{"formula": "RhCoCu2O4", "sg": "R-3m, #166", "xc": "r²SCAN", "ρ [g/cc]": 6.84, "E_hull (compound itself excluded from the hull) [meV/atom]": 33, "E_coh per atom [eV atom⁻¹]": 4.59}
{"formula": "ZrInSe2", "sg": "P-3m1, #164", "xc": "r²SCAN", "net spin moment [Bohr magnetons per atom]": 0.0}
{"formula": "Pt6TaHf", "sg": "Pmm2, #25", "xc": "GGA-PBE", "ΔEf [eV atom⁻¹]": -0.9}
{"formula": "NiLi2N", "sg": "P6/mmm, #191", "xc": "r²SCAN", "atomic volume [A^3/atom]": 11}